DFT results

| Compound | Symmetry | Method | Volume per atom [A^3/atom] |
|---|---|---|---|
| Zr-Ni-Bi compound Zr₆NiBi₂ | P6̄2m, no. 189 | r²SCAN | 22.2 |
| Ta5W11 | Pm | r²SCAN | 16.4 |
| calcium gold zinc germanide Ca₂AuZn₃Ge₄ | P4̄m2, no. 115 | r²SCAN | 19.4 |
| Fe-Co-Ni-Ga compound FeCoNiGa | F4̄3m, no. 216 | r²SCAN | 11.7 |
| Sr-Ca-Cu compound SrCa₂Cu₂ | P4/mbm, no. 127 | r²SCAN | 28.0 |
| Ta4Nb2W3 | P-3m1 | r²SCAN | 17.2 |
| ordered Sr₀.₇₅Ca₀.₂₅ | Pm3̄m, no. 221 | r²SCAN | 53.2 |
| cesium sodium manganese chloride Cs₃Na₃MnCl₈ | R3̄m, no. 166 | r²SCAN+U+rVV10 | 30.3 |
| ordered CaZn₂In₁.₅Al₀.₅ | P4̄m2, no. 115 | r²SCAN | 21.6 |
| BaLaMn2Se5 | P4/mmm | r²SCAN+rVV10 | 26.2 |
| KClF₆ | R3̄, no. 148 | r²SCAN | 14.0 |
| indium iridium vanadium oxide In₇IrVO₈ | F4̄3m, no. 216 | r²SCAN | 15.5 |